Computed values

HSE12s gives InAl₄As₃Sb₂(010) (Imm2) (8.4 Å slab) (remark: doubtful: it includes the strain energy of another functional's geometry) a surface energy of 0.67 J/m2.
DFT (r2SCAN) gives LaRh₂Pt₃ (Cmmm) a density of states within about 0.4 eV of the Fermi level of 0.733 states/eV per atom, a shear modulus (Hill average) of 80.86 GPa, a Young's modulus (Hill average) of 212.6 GPa, a Poisson's ratio (Hill average) of 0.315, a longitudinal speed of sound in a polycrystal of 4.589 km/s and a transverse speed of sound in a polycrystal of 2.386 km/s.
DFT (LDA) gives Ba2InGa3O8 (R-3m) (remark: doubtful: it includes the strain energy of another functional's geometry) an energy of mixing from BaIn2O4 and BaGa2O4 in the Fd-3m structure of -2.862 meV/atom.
r2SCAN+rVV10 gives Ti₂Rh₆B(111) (Fm-3m) (4.5 Å slab) a surface energy of 2.72 J/m2.
DFT (r2SCAN) predicts that substitutional Au on the Pd site (AuPd) in Ca₂PdNi₃As₄ (P-4m2) (substitution level 1/4) has a lattice constant a of 4.189 Å, a lattice constant c of 9.663 Å, a mean distance from the doped site to its 4 nearest neighbours of 2.565 Å and a change in volume per atom of 0.722 %.
vdW-DF-C09 gives La₂Ni₂Ga(010) (C2/c) (5.5 Å slab) (remark: doubtful: it includes the strain energy of another functional's geometry) a surface energy of 1.45 J/m2.
vdW-DF-cx predicts that substitutional Ga on the Zn site (GaZn) in anti-bixbyite trizinc dinitride (substitution level 1/24) (remark: doubtful: it includes the strain energy of another functional's geometry) has a substitution energy of 0.04 eV.
PBE0-1/3 predicts that substitutional Pb on the B site (PbB) in Mg₃BN₃ (magnesium boronitride) (P4/mmm) (substitution level 1/8) has a calculated widest gap near the Fermi level of 1.839 eV, a calculated gap between filled and empty levels of 0.000 eV, a net spin moment of the cell of 1 μB and a largest spin moment on one atom of 0.269 μB.
PET-OMat-S+D3(BJ) (machine-learned potential) gives HgGaTeI (P3m1) a lowest optical phonon at the zone centre (negative if imaginary) of 23.55 cm⁻¹.
DFT (r2SCAN) predicts that Sr₂MgS₃ (P-3m1) has an electron effective mass of 0.44 m_e.
DFT-PBEsol gives substitutional Zn on the Ag site (ZnAg) in chalcopyrite silver aluminum diselenide (I-42d) (substitution level 1/10) a substitution energy of 0.58 eV.
DFT (r2SCAN) gives BaSr₃Zn₂(110) (C2/m) (12.8 Å slab) a work function of 2.56 eV.
hybrid DFT (HSE06) gives the (10-10) surface plane of ZnSnF₆ (zinc hexafluorostannate) (R-3) (7.6 Å slab) an ionization potential of 10.05 eV.
hybrid DFT (HSE06) predicts that neutral interstitial Sc (Scᵢ) in Ca₄Y₃ScTe₈ (R-3m) (supercell of 32 atoms) has a density of states within about 0.4 eV of the Fermi level of 0.393 states/eV per atom.
DFT-PBEsol gives a thin (100)-oriented layer of Rh₂AgSn₂ (thickness t ≈ 11 Å (ordered-cell indices)) a calculated band gap of 0.00 eV.
hybrid DFT (HSE06) predicts that Pb₅CdS₆(010) (C2/m) (6.2 Å slab) has an ionization potential of 4.44 eV.